Calculated properties

Compound & Case & Functional & Remark & Distance from O to its nearest bonded Mg neighbour [Å] & Longest O–Mg bond length [Å] & Distance from surface O to the bonded Si atom of the adsorbate [Å] \\
\hline
clean MgO(100) & surface O atom (bonded to 5 Mg, and to Si of the adsorbate; 0.1 Å above the adsorbate-free surface's top heavy atom) beside intact adsorbed trisilylamine, coverage 0.71 per nm² & r2SCAN+rVV10 & at best metastable, as a reacted form is lower & 2.21 & 2.26 & 1.70 \\